Calculated properties

formula, space group, functional, avg. m_h* [m_0]
CaMnPH, P4/nmm, "r²SCAN, averaged at 300 K", 1.10